Calculated properties

r2SCAN+U gives RbCr3O8 (C2/m) a calculated minimum vertical gap between the valence and conduction bands of 2.04 eV.
DFT-r2SCAN predicts that Cu3MnFeS4 (I-42m) has a calculated minimum vertical gap between the valence and conduction bands of 0.32 eV.
r2SCAN+U gives BaFe4O7 (Pm) a calculated minimum vertical gap between the valence and conduction bands of 2.49 eV.
DFT-HSE06 gives Li3ScBi2 (I-42d) a calculated minimum vertical gap between the valence and conduction bands of 1.68 eV.